Calculated properties

AlGa7N2P6 (R3m), substitutional Zn impurity at the Ga site (ZnGa) (site 2 of 7), Zn doping level: 14.3% | GGA-PBE | unit cell dimension a: 3.684 Å | lattice constant c: 74.22 Å | mean nearest-neighbor distance dNN of the dopant site: 2.008 Å | volumetric strain based on volume per atom: -1.155 %